Calculations on WMo10 in C2/m, No. 12 with PET-OMat-S (machine-learned potential) yield a B0 of 251 GPa.
Calculations on LaMn2Sn2 in I4/mmm, No. 139 with MACE-MPA-0 (machine-learned potential) (remark: not the ground state) yield a B0 of 67 GPa.
Calculations on PtNi6Cu in P4/mmm, No. 123 with PBEsol yield a B0 of 227 GPa.
Calculations on KInBiH in P3m1, No. 156 with rev-vdW-DF2 yield a B0 of 19 GPa.
Calculations on ScInAl2O6 in Cm, No. 8 with PBEsol yield a B0 of 174 GPa.
Calculations on ZrTi4Se10 in P-3m1 (on the lattice of ZrTi4S10) with rVV10 yield a B0 of 79 GPa.
With r2SCAN, we obtain for ordered In0.8Ga0.2P in I-4, No. 82 a B0 of 72 GPa.
Calculations on ordered Ta0.5Nb0.5Co2 in F-43m, No. 216 with MACE-MPA-0 (machine-learned potential) yield a B0 of 240 GPa.
With PET-OMat-S (machine-learned potential), we obtain for TiIrGe in P-6m2, No. 187 a B0 of 183 GPa.
With PET-OMAD-S (machine-learned potential), we obtain for Cu4Cd3PbBi4 in P-43m, No. 215 a B0 of 64 GPa.
Calculations on Cu2CdSiS4 in Ama2 with PET-OMat-S (machine-learned potential) yield a B0 of 52 GPa.
Calculations on Zr2PtPd3Si4 in P-4m2, No. 115 with PBEsol yield a B0 of 174 GPa.
With PET-OMat-S (machine-learned potential), we obtain for Rh2Ir4In7Sn in Pm, No. 6 a B0 of 113 GPa.
Calculations on ordered AgAl0.5Ga0.5S0.5Se1.5 in P1, No. 1 with r2SCAN yield a B0 of 54 GPa.
With r2SCAN, we obtain for TiNi6Si in P4/mmm, No. 123 a B0 of 226 GPa.
Calculations on Bi2S2Se in R-3m, No. 166 with r2SCAN+D3(BJ) yield a B0 of 35 GPa.
With PET-OMat-S (machine-learned potential), we obtain for RbTlZn2Bi2 in P-3m1, No. 164 a B0 of 21 GPa.
With PET-OMAD-S (machine-learned potential), we obtain for Ga4Al3Sb2As5 in Imm2, No. 44 a B0 of 59 GPa.
With PET-OMAD-S (machine-learned potential), we obtain for Ca5Cd4Al in P4/mmm, No. 123 a B0 of 37 GPa.
With MACE-MPA-0 (machine-learned potential), we obtain for Sr4Ni3PtIn4 in Pm, No. 6 a B0 of 47 GPa.
Calculations on CaLaGaPb in Amm2, No. 38 with PET-OMat-S (machine-learned potential) yield a B0 of 43 GPa.
Calculations on ordered MnAl0.5Ga0.5 in P4/mmm, No. 123 with PBEsol yield a B0 of 149 GPa.
With EAM (force field), we obtain for TiAg2Al in P4/mmm, No. 123 (remark: doubtful: it relaxed to a cell whose proportions differ from the given one's by over 8%) a B0 of 102 GPa.
With r2SCAN, we obtain for TaAg in P4/mmm, No. 123 a B0 of 170 GPa.